First-principles data

Task: estimate the HSE06 result for cubic Rh-Li compound RhLi7 in Fm-3m.
Answer: mean atomic volume 15.4 A^3/atom

Q: What does r2SCAN give for cubic Hf-Pt compound HfPt7 in Fm-3m?
A: The mean atomic volume is 15.7 A^3/atom.